DFT results

When an O atom (neighbours Zn at 1.93 Å (which has 3 O), Zn at 2.02 Å (4 O), In at 2.10 Å (5 O), In at 2.25 Å (6 O); 2.25 Å from the defect) at an O vacancy (charge +2; the missing O was bonded to 1 In and 3 Zn; nearest metals Zn at 1.9 Å, Zn at 2.1 Å, In at 2.6 Å, Zn at 2.9 Å and Ga at 3.3 Å) in amorphous InGaZnO4 (cooled at 270 K/ps) is calculated with HSE06 on r2SCAN geometries (remark: such values missed their lab check; a learned potential made the glass; includes a lasting rearrangement of the glass), the ¹⁷O quadrupolar coupling constant C_Q is 2.81 MHz and the η (EFG) is 0.60.